trigonal PbBeS2 (P3m1, no. 156); mBJ (remark: doubtful); hole conductivity effective mass (directional harmonic mean): 0.611 m0
tetragonal TlKMnF4 (I4mm, no. 107); r²SCAN; hole conductivity effective mass (directional harmonic mean): 1.237 m0; largest atomic spin magnetic moment: 4.607 μB